We ran r²SCAN on SnGaAu2La (space group P4/nmm) and found that its mean atomic volume is 22.5 Å3/atom.
We ran r²SCAN on Zn3SrHg4O8 (space group R-3m) and found that its mean atomic volume is 14.9 Å3/atom.